DFT results

compound  symmetry  method  density of states at the Fermi energy [per eV per atom]
K₂PuHfS₄  P2/m, No. 10  r2SCAN  0.38